{"formula": "aminated monoclinic HfO2(001), with 3.8 bridging NH2 and 3.8 bridging OH per nm²", "case": "C atom (in C8H25HfN4; bonded to 3 H and N; one of 8 alike) of reacted Hf(NMe2)4 (turned into C8H25HfN4 (with H from the slab, on N and O)), coverage 0.95 per nm²", "xc": "r2SCAN+rVV10", "remark": "the surface is metastable, as it has a lower form; other products may be lower", "shortest C-H bond distance [Å]": 1.09, "distance from C to its farthest bonded H neighbor [Å]": 1.10, "C-N bond distance [Å]": 1.46, "height relative to the topmost heavy atom of the surface before adsorption [Å]": 2.0}